First-principles data

When the Nᵢ defect in sapphire (Al₂O₃) (charge +1, spin 1, about C1 symmetry, nucleus: Al with 6 O at 1.79 to 1.99 Å, 2.4 Å from the atom with the most spin) is calculated with r²SCAN on HSE06 geometries (remark: a lower, rearranged state exists; the ground state is unsure), the quadrupole coupling eQVzz/h of ²⁷Al is 5.20 MHz and the net spin on the atom (in its Voronoi cell) is 0.007 electrons.
We ran PBEsol on HSE06 geometries on interstitial N in wurtzite AlN (P63mc) (charge -2, spin 1/2, about Cs symmetry, nucleus: Al with 4 N at 1.75 to 1.92 Å, 1.75 Å from the atom with the most spin) (remark: this charge is never the stable one) and found that its quadrupole coupling eQVzz/h of ²⁷Al is -9.96 MHz and its net spin on the atom (in its Voronoi cell) is 0.004 electrons.